{"formula": "polar orthorhombic hafnium oxide", "sg": "Pca2₁, #29", "case": "(Sr_Hf + Hᵢ) complex, charge 0, spin 1/2, about C1 symmetry, nucleus: Sr with 7 O at 2.32 to 2.49 Å and 1 H at 2.41 Å, part of the defect, 2.32 Å from the atom with the most spin", "xc": "HSE06", "remark": "this charge is never the stable one; the electron may be partly the host's own", "Nf↑ − Nf↓ in the atom's PAW sphere [electrons]": 0.003}